## Sc₂CoIr [#123]
r²SCAN results
absolute value of the spin moment μS at the Co site (SOC included): 1.32 μ_B

## Na2CePaTe4 [P2/m]
r²SCAN+rVV10 results
absolute value of the spin moment μS at the Ce site (SOC included): 1.14 μ_B
absolute value of the spin moment μS at the Pa site (SOC included): 1.35 μ_B
total spin magnetic moment with spin-orbit coupling: 2.91 μB per formula unit

## Tl₃Ca₂NpSe₆ [#12]
r²SCAN+rVV10 results
absolute value of the spin moment μS at the Np site (SOC included): 2.49 μ_B

## Ba₇Pt₂Au₂In [#139]
r²SCAN results
absolute value of the spin moment μS at the In site (SOC included): 0.50 μ_B